Computed values

Q: What does HSE06 give for Ba4Y2ScInSe10 (Cm) (remark: doubtful: it includes the strain energy of another functional's geometry)?
A: The excess enthalpy over a mechanical mixture of Cmc21 Ba2YInSe5 and Cmc21 Ba2YScSe5 is 5.697 meV atom⁻¹.